Within hybrid DFT (HSE06), Zn3SeS2 (P3m1) is found to have a strongest Raman line above 50 cm⁻¹ in HSE06 of 167 cm⁻¹, a scattering efficiency of the strongest Raman line above 50 cm⁻¹ in HSE06 of 20.4 10⁻⁹ per cm and steradian, a scattering efficiency of all the Raman lines above 50 cm⁻¹, longitudinal ones aside, in HSE06 of 41.5 10⁻⁹ per cm and steradian, a share of the strongest Raman line in the spectrum's area, in HSE06 of 49 % and a highest vibration at Γ, without the longitudinal shift, in HSE06 of 332 cm⁻¹.

1T-hafnium(IV) selenide was studied in HSE06+D3, where its strongest Raman line above 50 cm⁻¹ in HSE06 equals 212 cm⁻¹, its scattering efficiency of the strongest Raman line above 50 cm⁻¹ in HSE06 equals 5577.3 10⁻⁹ per cm and steradian, its scattering efficiency of all the Raman lines above 50 cm⁻¹, longitudinal ones aside, in HSE06 equals 6426.1 10⁻⁹ per cm and steradian, its share of the strongest Raman line in the spectrum's area, in HSE06 equals 87 % and its highest vibration at Γ, without the longitudinal shift, in HSE06 equals 233 cm⁻¹.

Within hybrid DFT (HSE06), Zr3GeO8 (I-42m) (remark: with a line 69% as strong at 549 cm⁻¹) is found to have a strongest Raman line above 50 cm⁻¹ in HSE06 of 333 cm⁻¹.